Compound; Symmetry; Functional; Formation energy per atom [eV atom⁻¹]
K2TeS2; Cmc21; r²SCAN; -1.0